Compound & Space group & Theory & Result \\
\hline
TiSn$_{6}$O$_{8}$ & No. 14 & DFT (r2SCAN) & calculated E$_{g}$^dir 1.06 eV \\
HfP$_{2}$O$_{6}$ & No. 205 & hybrid DFT (HSE06) & calculated E$_{g}$^dir 6.52 eV; bandgap calculated with spin–orbit coupling (SOC) 6.48 eV \\